{"compound": "monoclinic ZrO₂", "system": "Oᵢ-Ta(Zr), charge state 0, total spin 1/2, approximate point group C1", "method": "PBEsol on HSE06 geometries", "remark": "this charge is never the stable one", "net spin on all the O atoms [electrons]": 1.03, "net spin on all the Ta atoms [electrons]": 0.00, "net spin on all the Zr atoms [electrons]": -0.03}